First-principles data

rhombohedral arsenic, uniaxial strain ∥ [112̄0]: -1%
functional: r2SCAN+D3(BJ)
lattice constant a: 3.756 Å
lattice constant c: 10.69 Å
density: 5.753 g/cm³
mean distance to the nearest neighbour: 2.504 Å
shortest distance from As to its first shell of neighbours: 2.504 Å
longest distance from As to its first shell of neighbours: 2.519 Å
measured: unstrained As (grey, trigonal, R-3m): density = 5.73 g/cm³ (298 K); unstrained As (trigonal, R-3m): a = 3.76, c = 10.548 Å

ordered ZrS₀.₅SeTe₀.₅ (Pm, no. 6), uniaxial strain ∥ [001]: +1.6%
functional: r2SCAN+D3(BJ)
lattice constant a: 6.373 Å
lattice constant b: 3.795 Å
lattice constant c: 6.687 Å
density: 5.135 g/cm³
mean distance to the nearest neighbour: 2.665 Å
shortest distance from Se to its first shell of neighbours: 2.672 Å

Ba3Ti2S7 (I4/mmm), at 2 GPa
functional: DFT-PBEsol
lattice constant a: 4.689 Å
lattice constant c: 24.73 Å
density: 4.472 g/cm³
mean distance to the nearest neighbour: 2.559 Å
shortest distance from Ba to its first shell of neighbours: 3.042 Å
longest distance from Ba to its first shell of neighbours: 3.335 Å

Ga₂NSb (Pmc2₁, no. 26), pressure: 4 GPa
functional: DFT-r2SCAN
lattice constant a: 3.638 Å
lattice constant b: 6.515 Å
lattice constant c: 6.065 Å
density: 6.358 g/cm³
mean distance to the nearest neighbour: 2.135 Å
shortest distance from N to its first shell of neighbours: 1.958 Å

Ge4SF6 (R3), at 1.5 GPa
functional: r2SCAN+D3(BJ)
lattice constant a: 8.285 Å
lattice constant c: 9.105 Å
density: 4.018 g/cm³
mean distance to the nearest neighbour: 1.927 Å
shortest distance from Ge to its first shell of neighbours: 1.828 Å
longest distance from Ge to its first shell of neighbours: 2.029 Å

ordered MgTe₀.₂₅Se₀.₇₅ (Pm3̄m, no. 221), -1% equibiaxial strain in (111)
functional: DFT-HSE06
lattice constant a: 5.571 Å
density: 4.435 g/cm³
mean distance to the nearest neighbour: 2.785 Å
shortest distance from Mg to its first shell of neighbours: 2.785 Å
longest distance from Mg to its first shell of neighbours: 2.785 Å
strain normal to the (111) plane: 0.580 %

Ir₂CuZn (P4mm, no. 99)
functional: DFT-r2SCAN
lattice constant a: 2.720 Å
lattice constant c: 7.261 Å
density: 15.87 g/cm³
mean distance to the nearest neighbour: 2.619 Å
shortest distance from Cu to its first shell of neighbours: 2.584 Å
longest distance from Cu to its first shell of neighbours: 2.720 Å

Ga₃P₂Sb (Cm, no. 8)
functional: DFT-r2SCAN
lattice constant a: 17.50 Å
lattice constant b: 4.014 Å
lattice constant c: 8.045 Å
density: 4.745 g/cm³
mean distance to the nearest neighbour: 2.404 Å
β of the conventional cell: 103.4 °

MgLaCuP₂ (P3m1, no. 156)
functional: DFT-r2SCAN
lattice constant a: 4.148 Å
lattice constant c: 6.923 Å
density: 4.649 g/cm³
mean distance to the nearest neighbour: 2.580 Å
shortest distance from Cu to its first shell of neighbours: 2.495 Å
longest distance from Cu to its first shell of neighbours: 2.630 Å

IrN2 (P21/c), -0.75% uniaxial strain along [100]
functional: DFT-HSE06
lattice constant a: 4.765 Å
lattice constant b: 4.876 Å
lattice constant c: 4.844 Å
density: 13.64 g/cm³
mean distance to the nearest neighbour: 1.616 Å
shortest distance from N to its first shell of neighbours: 1.414 Å

Sc₆PtAuIn₄ (I4/mmm, no. 139)
functional: DFT-r2SCAN
remark: doubtful: the k-mesh, or the interpolation on it, may be too coarse
lattice constant a: 4.742 Å
lattice constant c: 22.61 Å

ordered Sc₀.₂₅In₀.₂₅Al₀.₅N (C2/m, no. 12)
functional: DFT-r2SCAN
lattice constant a: 10.20 Å
lattice constant b: 3.061 Å
lattice constant c: 5.257 Å
density: 5.537 g/cm³
mean distance to the nearest neighbour: 2.109 Å
β of the conventional cell: 99.81 °

AcZn2VN4 (I-42m), +1% uniaxial strain along [001]
functional: DFT-r2SCAN
lattice constant a: 5.354 Å
lattice constant c: 7.422 Å
density: 7.254 g/cm³
mean distance to the nearest neighbour: 1.980 Å
shortest distance from Zn to its first shell of neighbours: 2.089 Å
longest distance from Zn to its first shell of neighbours: 2.089 Å

ordered Hf₀.₅Zr₀.₅N (P6₃/mmc, no. 194)
functional: DFT-PBEsol
lattice constant a: 3.172 Å
lattice constant c: 10.67 Å
density: 10.63 g/cm³
mean distance to the nearest neighbour: 2.243 Å

Ga₃AlN₃As (P3m1, no. 156)
functional: DFT-r2SCAN
lattice constant a: 3.339 Å
lattice constant c: 11.22 Å
density: 5.412 g/cm³
mean distance to the nearest neighbour: 2.011 Å

tungsten(VI) oxide (WO₃) (Pbcm, no. 57)
functional: DFT-HSE06
lattice constant a: 3.905 Å
lattice constant b: 7.663 Å
lattice constant c: 7.421 Å
density: 6.934 g/cm³
mean distance to the nearest neighbour: 1.786 Å
shortest distance from O to its first shell of neighbours: 1.746 Å
measured: WO3 (P21/c): density = 7.16 g/cm³ (specific gravity)